Computed values

BaNi(PO₄)₂ [P-3], temp. 600 K by r2SCAN+U → median vg (heat carriers, highest-κ direction) 2.3 km s⁻¹, τ_median of heat carriers along the axis of largest κ 1.6 ps
Sc₂TeO₆ [P321], n-type carriers by r2SCAN with spin–orbit coupling → S at carrier concentration 1e+18 cm⁻³ and T = 600 K -584 μV/K, S at carrier concentration 1e+19 cm⁻³ and T = 600 K -387 μV/K, S at carrier concentration 1e+20 cm⁻³ and T = 600 K -199 μV/K, S at carrier concentration 1e+21 cm⁻³ and T = 600 K -70 μV/K
TaFeP [Pnma] by PBEsol with spin–orbit coupling → electron-phonon interaction constant λel-ph 0.14, relative contribution of the three lowest phonon branches to λ 10 %, superconducting transition temperature 0.00 K, Tc^aniso 0.00 K, renormalized Sommerfeld coefficient γ0(1 + λep) 2.0 mJ/(K² mol of formula units), density of states at the Fermi level for both spins 0.25 per eV per atom
Gd2Pd2O5 [P42/m], at 300 K by r2SCAN meta-GGA → κph ∥ a 5.8 W m-1 K-1, lattice contribution to the b-axis thermal conductivity 5.8 W m-1 K-1, κL along c 8.2 W m-1 K-1
ZnGaAlSe₄ [I-4], temp. 300 K by r2SCAN meta-GGA → lattice thermal conductivity (kL) 9.5 W m-1 K-1, isotope-pure lattice thermal conductivity (LTC) 9.8 W m-1 K-1, lattice thermal conductivity at a grain size of 100 nm 4.4 W m-1 K-1, lattice heat diffusivity 6.0 mm²/s, CV per unit volume 1.59 MJ/(m³ K), heat-capacity-weighted anharmonic linewidth-to-frequency ratio in percent 0.75
LaBiO₄ [I4₁/a], hole transport by HSE06 with spin–orbit coupling → S at carrier concentration 1e+18 cm⁻³ and T = 600 K 830 μV/K, S at carrier concentration 1e+19 cm⁻³ and T = 600 K 632 μV/K, S at carrier concentration 1e+21 cm⁻³ and T = 600 K 234 μV/K
Cu₄SnP₁₀ [R3m], temp. 300 K by r2SCAN meta-GGA → lattice thermal conductivity (kL) 2.5 W m-1 K-1, isotope-pure lattice thermal conductivity (LTC) 2.6 W m-1 K-1, lattice thermal conductivity at a grain size of 100 nm 2.0 W m-1 K-1, lattice heat diffusivity 1.3 mm²/s, CV per unit volume 1.95 MJ/(m³ K), heat-capacity-weighted anharmonic linewidth-to-frequency ratio in percent 2.0
trigonal Mn₃B₇O₁₃F boracite, temp. 600 K by r2SCAN+U → grain-interior phonon thermal conductivity parallel to a at 100 nm grain size 3.5 W m-1 K-1, lattice contribution to the thermal conductivity along b within one grain of size 100 nm 3.5 W m-1 K-1, single-grain lattice thermal conductivity κl (c axis, 100 nm grain) 3.7 W m-1 K-1
MnCrTi(PO4)3 [R3c] by r2SCAN+U → specific heat cv at 298 K 0.663 kJ/(kg K)
YCuAl [P-62m] by r2SCAN meta-GGA → average vibrational frequency of the yttrium atoms 135 cm⁻¹, average vibrational frequency of the copper atoms 138 cm⁻¹, average vibrational frequency of the aluminum atoms 238 cm⁻¹
Ba₂HfSe₂S₂ [I4/mmm] by r2SCAN and r2SCAN+rVV10 → optical permittivity ε_opt 6.64, ionic contribution to the dielectric constant 18.8, n 2.58, Δn 0.077, R (below Eg) 0.194, electronic polarisability 31.1 Å³ per formula unit
Cs₂ZrMo₃O₁₂ [C2/c] by r2SCAN meta-GGA → optical permittivity ε_opt 3.02, ionic contribution to the dielectric constant 5.20, n 1.74, Δn 0.082, R (below Eg) 0.073, electronic polarisability 34.1 Å³ per formula unit